CrRu₂Sn in R3̄m, rhombohedral / r2SCAN / magnetic moment: 0.00 μ_B/atom